Computed values

rhombohedral lithium niobite (space group R3m, No. 160), oxygen vacancy (VO), site 3a at 0 0 0.59
functional: r²SCAN with HSE06 band edges
zero phonon line (hole capture at charge -1): 1.65 eV
relaxation energy (hole capture at charge -1): 0.27 eV
mean phonon energy (hole capture at charge -1): 52 meV
lower bound on the Huang Rhys factor (hole capture at charge -1): 5.1
classical barrier to nonradiative capture (hole capture at charge -1): 1.79 eV
emission peak if radiative (hole capture at charge -1): 1.38 eV

Ag2Al2Te3S (space group C2), (110) surface, ending in S over Al, from the bulk band edges
functional: HSE
electron affinity: 3.73 eV

monoclinic IGZO (space group P2/m, No. 10), interstitial hydrogen atom complexed with a zinc vacancy (H_i–V_Zn), an ordered alloy
functional: HSE
binding energy (positive if they attract) (v_Zn(-2) + H_i(+1) → v_Zn–H_i(-1)): 2.33 eV

monoclinic Ba2LaAg5S6 (barium lanthanum silver sulfide) (space group C2/m, No. 12), fluorine incorporated on the sulfur sublattice (FS), site 4i at 0.41 0 0.26
functional: r²SCAN with HSE06 band edges
transition level above valence band (+1/-1): 1.46 eV
transition level below conduction band (+1/-1): 0.80 eV

hexagonal CaCuP (calcium copper phosphide) (space group P63/mmc, No. 194), calcium vacancy (VCa), in the growth that favours it most
functional: r²SCAN with HSE06 band edges
formation energy with Fermi level in mid gap: 0.17 eV

CaAgScS3 (space group P21/m), N on S's site, site 2e at 0.57 0.25 0.37, in the growth that favours it most
functional: r²SCAN with HSE06 band edges
formation energy with Fermi level at valence band top (charge 0): 2.93 eV
formation energy with Fermi level at valence band top (charge -1): 2.95 eV

orthorhombic AlTi2O5 (aluminum titanium oxide) (space group Cmcm, No. 63)
functional: r²SCAN
formation energy: -3.25 eV/atom

BaB2Se4 (space group Cccm), N on Se's site, site 8l at 0.25 0.89 0
functional: r²SCAN+rVV10 with HSE06 band edges
zero phonon line (electron capture at charge 0): 1.58 eV
relaxation energy (electron capture at charge 0): 0.38 eV
mean phonon energy (electron capture at charge 0): 43 meV
classical barrier to nonradiative capture (electron capture at charge 0): 0.94 eV
emission peak if radiative (electron capture at charge 0): 1.20 eV
emission width at 300 K (electron capture at charge 0): 0.37 eV

CuAu-ordered GaAs0.5P0.5, migration of the gallium vacancy, ion charge: 3, path: the easiest
functional: HSE06 on a learned potential's paths
migration barrier: 1.97 eV

orthorhombic NaRhZrO4 (sodium rhodium zirconium oxide) (space group Imma, No. 74), zirconium-on-rhodium antisite defect (ZrRh)
functional: r²SCAN with HSE06 band edges
unpaired electrons (charge +1): 0.00
unpaired electrons (charge 0): 1
unpaired electrons (charge -1): 0.00

cubic intermetallic Pd2AuBi (space group Fm-3m, No. 225), (111) surface, Pd termination above Au
functional: r²SCAN
work function: 4.68 eV

rhombohedral Sn4As3 (tin arsenide) (space group R-3m, No. 166), neutral tin vacancy (VSn), site 6c at 0 0 0.29, Sn-rich
functional: r²SCAN+rVV10
unrelaxed formation energy: 0.94 eV